Computed values

Within r²SCAN + dilute-defect thermodynamics, the Vac_Cu defect in AlCu3 [#59] (Cu 2b site, a < b) (remark: not checked against measurements) is found to have an effective formation energy at low temperature (stoichiometric crystal) of 1.00 eV. The Si_Ni defect in NiSi (nickel monosilicide) [#62] was studied in r²SCAN + dilute-defect thermodynamics (remark: not checked against measurements), where its effective formation energy at low temperature (stoichiometric crystal) equals 2.49 eV.